[r2SCAN] Rb2LaCu3F12 in R-3m, rhombohedral: net spin moment = 0.22 μB/atom
[r2SCAN] Bi6MgO4(AsO4)4 in P-1, triclinic: average electron effective mass = 1.20 m0
[r2SCAN+rVV10] Rb2Tl2CdBr6 in C2/m, monoclinic: calculated minimum direct band gap with spin-orbit coupling = 3.11 eV
[r2SCAN+rVV10] CdGaAlTeS3 in P1, triclinic: electron DOS effective mass = 0.26 m0, NC (300 K) = 3.3e+18 cm^-3, energy separation to the next conduction band = 0.60 eV, mh = 1.2 m0, valence band DOS mass = 3.2 m0, Nv at 300 K = 1.5e+20 cm^-3
[r2SCAN+U] AgFe2F8 in C2/m, monoclinic: ΔHf = -2.20 eV/atom
[r2SCAN] MgAuAl in P-62m: color coordinate L* = 90, a* = 0.00, CIELAB b* = 10, C*ab = 10
[r2SCAN] Y2Pt4AlSi3 in P-4m2, tetragonal: imaginary part of the interband dielectric function at 3 eV = 8.7, imaginary part of the interband dielectric function at 5 eV = 8.7
[r2SCAN] Y6ON5 in C2/m: elastic stiffness constant C11 = 334 GPa, elastic stiffness constant C12 = 85.6 GPa, elastic stiffness constant C13 = 86.9 GPa, elastic stiffness constant C22 = 335 GPa, elastic stiffness constant C23 = 87.4 GPa, elastic stiffness constant C33 = 333 GPa